tetragonal Cs4BiCl (space group No. 123)
functional: r2SCAN+rVV10
net magnetic moment: 0.00 μB/atom

orthorhombic BaHfTe3 (space group No. 62)
functional: r2SCAN+rVV10
net magnetic moment: 0.00 μB/atom

triclinic CuVF8 (space group No. 2)
functional: r2SCAN+U
net magnetic moment: 0.20 μB/atom

NaNiAlO4 (space group P2/m)
functional: r2SCAN+rVV10
net magnetic moment: 0.00 μB/atom

orthorhombic V2B2As (space group No. 65)
functional: DFT (PBE)
net magnetic moment: 0.00 μB/atom

orthorhombic V2SiO6 (space group No. 43)
functional: r2SCAN+U
net magnetic moment: 0.00 μB/atom

Ba2Cu2ZnSe4 (space group Fddd)
functional: r2SCAN+rVV10
net magnetic moment: 0.00 μB/atom

rhombohedral hafnium(IV) nitride (space group No. 148)
functional: DFT (PBE)
net magnetic moment: 0.00 μB/atom

rhombohedral RbVF6 (space group No. 166)
functional: r2SCAN+rVV10
net magnetic moment: 0.00 μB/atom

trigonal LiVMoCl6 (space group No. 149)
functional: r2SCAN+U
net magnetic moment: 0.67 μB/atom

tetragonal BiHfO3F (space group No. 129)
functional: HSE06 hybrid DFT
net magnetic moment: 0.00 μB/atom

tetragonal KLi2Te2 (space group No. 139)
functional: DFT (PBE)
net magnetic moment: 0.00 μB/atom

LiCrGe2O6 (space group C2/c)
functional: r2SCAN meta-GGA
remark: the magnetic order is undecided
net magnetic moment: 0.30 μB/atom

Mn4Fe5Co (space group P4mm)
functional: r2SCAN meta-GGA
net magnetic moment: 0.00 μB/atom

cubic rubidium fluorosilicate
functional: DFT (PBE)
net magnetic moment: 0.00 μB/atom

monoclinic PdIn2Se4 (space group No. 12)
functional: r2SCAN+rVV10
net magnetic moment: 0.00 μB/atom

hexagonal Li5Ba3N (space group No. 193)
functional: r2SCAN meta-GGA
net magnetic moment: 0.00 μB/atom

Cs2NaLuF6 (space group Fm-3m)
functional: r2SCAN0
net magnetic moment: 0.00 μB/atom

rhombohedral Ca2Ir9B6 (space group No. 166)
functional: r2SCAN meta-GGA
net magnetic moment: 0.00 μB/atom

cubic KAcTe2 (space group No. 225)
functional: r2SCAN+rVV10
net magnetic moment: 0.00 μB/atom

LuY5Pt4 (space group P4/mbm)
functional: r2SCAN meta-GGA
net magnetic moment: 0.00 μB/atom

monoclinic TlFe(SO4)2 (space group No. 12)
functional: r2SCAN+U
net magnetic moment: 0.00 μB/atom

hexagonal RaTiO3 (space group No. 186)
functional: r2SCAN meta-GGA
net magnetic moment: 0.00 μB/atom

hexagonal LaRh3Ge2 (space group No. 191)
functional: r2SCAN meta-GGA
net magnetic moment: 0.00 μB/atom

trigonal InSn2GeTe (space group No. 164)
functional: r2SCAN+rVV10
net magnetic moment: 0.00 μB/atom

orthorhombic CsCd2AlTe4 (space group No. 20)
functional: r2SCAN meta-GGA
net magnetic moment: 0.00 μB/atom

Lu10Mn12CuC18 (space group I-43m)
functional: r2SCAN meta-GGA
net magnetic moment: 0.00 μB/atom

hexagonal PuPdSn (space group No. 189)
functional: DFT (PBE)
net magnetic moment: 0.00 μB/atom

rhombohedral PtSnF6 (space group No. 148)
functional: r2SCAN meta-GGA
net magnetic moment: 0.00 μB/atom

LiAlO2 (space group Pna21)
functional: DFT (PBE)
net magnetic moment: 0.00 μB/atom

orthorhombic ErPd2Si (space group No. 62)
functional: DFT (PBE)
remark: 4f moments left out
net magnetic moment: 0.00 μB/atom
measured: saturation moment per atom 1.66 μB (Fe3C type)

monoclinic KAgV2O6 (space group No. 15)
functional: r2SCAN+U
net magnetic moment: 0.00 μB/atom